Calculated properties

At the r2SCAN level, B in Si(001) (strain +3%, Δμ_As = −0.34 eV) shows a clearing potential of -0.908 eV, a mean surface stress of 2.01 N/m, a distance to a phase boundary of 0.51 eV and a segregation energy of -0.158 eV.